The neutral Sc self-interstitial in Ag₈Sc [I4/mmm] (27-atom supercell) was studied in OFR2, where its DOS near E_F (about ±0.4 eV) equals 0.503 states/eV per atom.
Within PBEsol, a neutral As vacancy defect in As₂HfNi₇ [I4/mmm] (50-atom supercell) is found to have a DOS near E_F (about ±0.4 eV) of 0.480 states/eV per atom.
wurtzite-stannite Ag₂GeHgS₄ was studied in r²SCAN, where its lowest photon energy hν with α ≥ 10 μm⁻¹ equals 2.280 eV, its power reflection coefficient at 589 nm equals 25.14 %, its index of refraction at 589 nm equals 2.962, its imaginary part of the refractive index at 589 nm equals 0.359, its index of refraction at 193 nm equals 2.194 and its imaginary part of the refractive index at 193 nm equals 1.423.
Si substituting for Al (site 1 of 3) in InAl3B2P6 [P3m1] (1 in 9) was studied in r²SCAN, where its energy of substitution equals 1.52 eV.
RbNa2TaSe4 [I-42m] was studied in PBEsol, where its minimum optical phonon frequency ω_min at the Γ point (imaginary modes negative) equals 40.50 1/cm.
Within PET-MAD-S 1.6 (machine-learned potential), the (100) face of F₆HHgLi₂ [C2/m] (slab thickness = 5.6 Å) is found to have a specific surface energy of 0.25 J m-2.
A neutral Ag vacancy defect in AgAl₃Ba₂Zn₄ [P4̄m2] (relative to the pure elements, supercell of 40 atoms) was studied in r²SCAN, where its formation energy E_f equals 0.72 eV.
Au substituting for Pt in Ca3Pt6PdB2 [C2/m] (1 in 18) was studied in r²SCAN, where its energy of substitution equals 0.96 eV.